DFT results

Crystal & Symmetry & Functional & Remark & Result \\
\hline
In$_{2}$Zn$_{3}$CdAg$_{2}$S$_{8}$ & #1 & HSE06 & - & phonon thermal conductivity along a at 300 K from the BTE with HSE06 force constants 4.25 W/m-K; lattice thermal conductivity κ$_{b}$ at 300 K from HSE06 BTE calculations 3.72 W/m-K; phonon thermal conductivity along c at 300 K from Boltzmann transport calculations with the HSE06 hybrid functional 3.70 W/m-K; κ-weighted median phonon MFP (HSE06, BTE, 300 K) 174.0 nm; directionally averaged lattice thermal conductivity κ$_{L}$ of the isotopically pure crystal at 300 K from the HSE06 phonon BTE 3.91 W/m-K; four-phonon scattering rate normalized to the total rate for heat-carrying phonons at 300 K (BTE at the HSE06 level) 22.5 % \\
CaSc$_{2}$O$_{4}$ (calcium scandate) & #59 & HSE06 & - & phonon thermal conductivity along a at 300 K from the BTE with HSE06 force constants 4.15 W/m-K; lattice thermal conductivity κ$_{b}$ at 300 K from HSE06 BTE calculations 7.09 W/m-K; phonon thermal conductivity along c at 300 K from Boltzmann transport calculations with the HSE06 hybrid functional 7.42 W/m-K; κ-weighted median phonon MFP (HSE06, BTE, 300 K) 23.0 nm; directionally averaged lattice thermal conductivity κ$_{L}$ of the isotopically pure crystal at 300 K from the HSE06 phonon BTE 6.27 W/m-K; four-phonon scattering rate normalized to the total rate for heat-carrying phonons at 300 K (BTE at the HSE06 level) 6.6 % \\
Au$_{2}$Sc$_{7}$Te$_{2}$ & #44 & HSE06 & without scattering by electrons; metallic, and in good metals electrons carry most of the heat; the lattice part leaves out scattering by electrons, so may be too high & phonon thermal conductivity along a at 300 K from the BTE with HSE06 force constants 1.93 W/m-K; lattice thermal conductivity κ$_{b}$ at 300 K from HSE06 BTE calculations 2.02 W/m-K; phonon thermal conductivity along c at 300 K from Boltzmann transport calculations with the HSE06 hybrid functional 1.68 W/m-K; directionally averaged lattice thermal conductivity κ$_{L}$ of the isotopically pure crystal at 300 K from the HSE06 phonon BTE 1.88 W/m-K; lattice contribution to the thermal conductivity at 300 K, maximum over all directions (Boltzmann transport, HSE06) 2.02 W/m-K \\
CuGeAsS & R3m & HSE06 & - & phonon thermal conductivity along a at 300 K from the BTE with HSE06 force constants 12.99 W/m-K; lattice thermal conductivity κ$_{b}$ at 300 K from HSE06 BTE calculations 12.99 W/m-K; phonon thermal conductivity along c at 300 K from Boltzmann transport calculations with the HSE06 hybrid functional 9.37 W/m-K; κ-weighted median phonon MFP (HSE06, BTE, 300 K) 154.9 nm; directionally averaged lattice thermal conductivity κ$_{L}$ of the isotopically pure crystal at 300 K from the HSE06 phonon BTE 11.97 W/m-K; four-phonon scattering rate normalized to the total rate for heat-carrying phonons at 300 K (BTE at the HSE06 level) 15.1 % \\
BiInTe & Pnma & HSE06 & - & phonon thermal conductivity along a at 300 K from the BTE with HSE06 force constants 1.35 W/m-K; lattice thermal conductivity κ$_{b}$ at 300 K from HSE06 BTE calculations 3.93 W/m-K; phonon thermal conductivity along c at 300 K from Boltzmann transport calculations with the HSE06 hybrid functional 0.71 W/m-K; κ-weighted median phonon MFP (HSE06, BTE, 300 K) 30.5 nm; directionally averaged lattice thermal conductivity κ$_{L}$ of the isotopically pure crystal at 300 K from the HSE06 phonon BTE 2.01 W/m-K; four-phonon scattering rate normalized to the total rate for heat-carrying phonons at 300 K (BTE at the HSE06 level) 12.6 % \\
HfY$_{2}$O$_{5}$ & #63 & HSE06 & - & phonon thermal conductivity along a at 300 K from the BTE with HSE06 force constants 11.96 W/m-K; lattice thermal conductivity κ$_{b}$ at 300 K from HSE06 BTE calculations 8.10 W/m-K; phonon thermal conductivity along c at 300 K from Boltzmann transport calculations with the HSE06 hybrid functional 12.79 W/m-K; κ-weighted median phonon MFP (HSE06, BTE, 300 K) 61.9 nm; directionally averaged lattice thermal conductivity κ$_{L}$ of the isotopically pure crystal at 300 K from the HSE06 phonon BTE 10.97 W/m-K; four-phonon scattering rate normalized to the total rate for heat-carrying phonons at 300 K (BTE at the HSE06 level) 4.8 % \\
corundum-type Ta$_{2}$Mg$_{4}$O$_{9}$ & - & HSE06 & - & phonon thermal conductivity along a at 300 K from the BTE with HSE06 force constants 6.86 W/m-K; lattice thermal conductivity κ$_{b}$ at 300 K from HSE06 BTE calculations 6.86 W/m-K; phonon thermal conductivity along c at 300 K from Boltzmann transport calculations with the HSE06 hybrid functional 7.93 W/m-K; κ-weighted median phonon MFP (HSE06, BTE, 300 K) 57.5 nm; directionally averaged lattice thermal conductivity κ$_{L}$ of the isotopically pure crystal at 300 K from the HSE06 phonon BTE 7.26 W/m-K; four-phonon scattering rate normalized to the total rate for heat-carrying phonons at 300 K (BTE at the HSE06 level) 3.5 % \\
SnGe$_{2}$Si & #122 & HSE06 & - & phonon thermal conductivity along a at 300 K from the BTE with HSE06 force constants 31.46 W/m-K; lattice thermal conductivity κ$_{b}$ at 300 K from HSE06 BTE calculations 31.46 W/m-K; phonon thermal conductivity along c at 300 K from Boltzmann transport calculations with the HSE06 hybrid functional 27.20 W/m-K; κ-weighted median phonon MFP (HSE06, BTE, 300 K) 450.1 nm; directionally averaged lattice thermal conductivity κ$_{L}$ of the isotopically pure crystal at 300 K from the HSE06 phonon BTE 34.40 W/m-K; four-phonon scattering rate normalized to the total rate for heat-carrying phonons at 300 K (BTE at the HSE06 level) 8.2 % \\
VIn$_{2}$O$_{5}$ & #33 & HSE06 & without scattering by spins, k-mesh untested & phonon thermal conductivity along a at 300 K from the BTE with HSE06 force constants 5.04 W/m-K; lattice thermal conductivity κ$_{b}$ at 300 K from HSE06 BTE calculations 3.96 W/m-K; phonon thermal conductivity along c at 300 K from Boltzmann transport calculations with the HSE06 hybrid functional 5.35 W/m-K; directionally averaged lattice thermal conductivity κ$_{L}$ of the isotopically pure crystal at 300 K from the HSE06 phonon BTE 4.79 W/m-K; lattice contribution to the thermal conductivity at 300 K, maximum over all directions (Boltzmann transport, HSE06) 5.35 W/m-K \\
TaBO$_{4}$ (tantalum borate) & #141 & HSE06 & - & phonon thermal conductivity along a at 300 K from the BTE with HSE06 force constants 44.81 W/m-K; lattice thermal conductivity κ$_{b}$ at 300 K from HSE06 BTE calculations 44.81 W/m-K; phonon thermal conductivity along c at 300 K from Boltzmann transport calculations with the HSE06 hybrid functional 55.76 W/m-K; κ-weighted median phonon MFP (HSE06, BTE, 300 K) 198.2 nm; directionally averaged lattice thermal conductivity κ$_{L}$ of the isotopically pure crystal at 300 K from the HSE06 phonon BTE 48.64 W/m-K; four-phonon scattering rate normalized to the total rate for heat-carrying phonons at 300 K (BTE at the HSE06 level) 2.4 % \\
ZnSn(BO3)2 & R-3 & HSE06 & - & phonon thermal conductivity along a at 300 K from the BTE with HSE06 force constants 9.92 W/m-K; lattice thermal conductivity κ$_{b}$ at 300 K from HSE06 BTE calculations 9.92 W/m-K; phonon thermal conductivity along c at 300 K from Boltzmann transport calculations with the HSE06 hybrid functional 7.15 W/m-K; κ-weighted median phonon MFP (HSE06, BTE, 300 K) 35.6 nm; directionally averaged lattice thermal conductivity κ$_{L}$ of the isotopically pure crystal at 300 K from the HSE06 phonon BTE 9.30 W/m-K; four-phonon scattering rate normalized to the total rate for heat-carrying phonons at 300 K (BTE at the HSE06 level) 7.1 % \\
HoTlTe$_{2}$ & #166 & HSE06 & - & phonon thermal conductivity along a at 300 K from the BTE with HSE06 force constants 0.90 W/m-K; lattice thermal conductivity κ$_{b}$ at 300 K from HSE06 BTE calculations 0.90 W/m-K; phonon thermal conductivity along c at 300 K from Boltzmann transport calculations with the HSE06 hybrid functional 0.63 W/m-K; κ-weighted median phonon MFP (HSE06, BTE, 300 K) 8.6 nm; directionally averaged lattice thermal conductivity κ$_{L}$ of the isotopically pure crystal at 300 K from the HSE06 phonon BTE 0.81 W/m-K; four-phonon scattering rate normalized to the total rate for heat-carrying phonons at 300 K (BTE at the HSE06 level) 21.9 % \\
CdSiAsP & I212121 & HSE06 & - & phonon thermal conductivity along a at 300 K from the BTE with HSE06 force constants 9.84 W/m-K; lattice thermal conductivity κ$_{b}$ at 300 K from HSE06 BTE calculations 9.45 W/m-K; phonon thermal conductivity along c at 300 K from Boltzmann transport calculations with the HSE06 hybrid functional 9.07 W/m-K; κ-weighted median phonon MFP (HSE06, BTE, 300 K) 348.4 nm; directionally averaged lattice thermal conductivity κ$_{L}$ of the isotopically pure crystal at 300 K from the HSE06 phonon BTE 9.61 W/m-K; four-phonon scattering rate normalized to the total rate for heat-carrying phonons at 300 K (BTE at the HSE06 level) 10.5 % \\
MnSiO$_{3}$ (manganese metasilicate) & #15 & HSE06 & without scattering by spins & phonon thermal conductivity along a at 300 K from the BTE with HSE06 force constants 1.82 W/m-K; lattice thermal conductivity κ$_{b}$ at 300 K from HSE06 BTE calculations 1.69 W/m-K; phonon thermal conductivity along c at 300 K from Boltzmann transport calculations with the HSE06 hybrid functional 4.77 W/m-K; directionally averaged lattice thermal conductivity κ$_{L}$ of the isotopically pure crystal at 300 K from the HSE06 phonon BTE 2.80 W/m-K; lattice contribution to the thermal conductivity at 300 K, maximum over all directions (Boltzmann transport, HSE06) 4.91 W/m-K \\
PtGeSe & #29 & HSE06 & - & phonon thermal conductivity along a at 300 K from the BTE with HSE06 force constants 18.69 W/m-K; lattice thermal conductivity κ$_{b}$ at 300 K from HSE06 BTE calculations 15.39 W/m-K; phonon thermal conductivity along c at 300 K from Boltzmann transport calculations with the HSE06 hybrid functional 20.27 W/m-K; κ-weighted median phonon MFP (HSE06, BTE, 300 K) 140.4 nm; directionally averaged lattice thermal conductivity κ$_{L}$ of the isotopically pure crystal at 300 K from the HSE06 phonon BTE 18.71 W/m-K; four-phonon scattering rate normalized to the total rate for heat-carrying phonons at 300 K (BTE at the HSE06 level) 1.9 % \\
BeAl2SiN4 & I-42m & HSE06 & - & phonon thermal conductivity along a at 300 K from the BTE with HSE06 force constants 107.67 W/m-K; lattice thermal conductivity κ$_{b}$ at 300 K from HSE06 BTE calculations 107.67 W/m-K; phonon thermal conductivity along c at 300 K from Boltzmann transport calculations with the HSE06 hybrid functional 126.62 W/m-K; κ-weighted median phonon MFP (HSE06, BTE, 300 K) 134.9 nm; directionally averaged lattice thermal conductivity κ$_{L}$ of the isotopically pure crystal at 300 K from the HSE06 phonon BTE 115.17 W/m-K; four-phonon scattering rate normalized to the total rate for heat-carrying phonons at 300 K (BTE at the HSE06 level) 2.3 % \\